We ran PBEsol (partly with r²SCAN force constants) + T-matrix on a Cl dopant on a N site in BN (boron nitride) [F-43m, #216] (net charge +2 e) (remark: not checked against measurements; the defect's scattering is probably a little low; a weak resonance can come from the cell's size; from a small supercell, whose images affect the defect strongly) and found that its resonant frequency of phonon–defect scattering is 11 THz.

We ran r²SCAN + T-matrix on an In dopant on a Ga site in GaN (gallium mononitride) (electrically neutral) (remark: not checked against measurements) and found that its resonant frequency of phonon–defect scattering is 3.6 THz.

When Se on a lattice site in diamond (carbon) (electrically neutral) is calculated with r²SCAN + T-matrix (remark: not checked against measurements), the resonant frequency of phonon–defect scattering is 6.9 THz.

We ran r²SCAN + T-matrix on V on C's site in 4H-SiC [P63mc] (4H polytype, quasi-cubic (k) C site, neutral, 3 unpaired electrons, V relaxed off the site, like an interstitial beside a vacancy) (remark: not checked against measurements; leaves out scattering by the defect's spin or reorientation) and found that its resonant frequency of phonon–defect scattering is 5.5 THz.

When a C interstitial defect in Si (elemental silicon) (charge state +1, 1 unpaired electron) is calculated with HSE06 (partly with r²SCAN force constants) + T-matrix (remark: not checked against measurements; leaves out scattering by the defect's spin or reorientation; from a small supercell, whose images affect the defect strongly), the resonant frequency of phonon–defect scattering is 2.5 THz.

When a Ni dopant on an Al site in AlN (aluminium nitride) (neutral charge state, spin magnetic moment 3 μB) is calculated with HSE06 (partly with r²SCAN force constants) + T-matrix (remark: not checked against measurements; leaves out scattering by the defect's spin or reorientation), the resonant frequency of phonon–defect scattering is 5.6 THz.

When Sc on In's site in zinc-blende InAs [F-43m] (neutral) is calculated with r²SCAN + T-matrix (remark: not checked against measurements; the host's gap nearly or wholly closes in this functional), the resonant frequency of phonon–defect scattering is 2.4 THz.

We ran HSE06 (partly with r²SCAN force constants) + T-matrix on a P dopant on an As site in GaAs (gallium monoarsenide) (electrically neutral) (remark: not checked against measurements) and found that its resonant frequency of phonon–defect scattering is 3.6 THz.

When an As dopant on an O site in MgO (magnesium monoxide) (zero net charge, N↑ − N↓ = 1) is calculated with HSE06 (partly with r²SCAN force constants) + T-matrix (remark: not checked against measurements; leaves out scattering by the defect's spin or reorientation), the resonant frequency of phonon–defect scattering is 4.5 THz.

When a Zn interstitial defect in zinc-blende Ge0.5Si0.5 (ordered model, charge q = 0) is calculated with PBEsol (partly with r²SCAN force constants) + T-matrix (remark: not checked against measurements; from a small supercell, whose images affect the defect strongly; the real, disordered material conducts heat much less well), the resonant frequency of phonon–defect scattering is 2.0 THz.